Calculated properties

Q: What does r²SCAN give for the (20-21) surface of Ca-Lu-Hg compound CaLuHg6 [P-6m2]?
A: The E_surf is 0.62 J m⁻².

Q: What does r²SCAN+rVV10 give for Cd2Zn2TeS3 [C2]?
A: The mass density is 5.00 g/cc, the decomposition energy ΔE_d (compound minus competing phases) is 55 meV/atom and the cohesion energy is 2.98 eV per atom.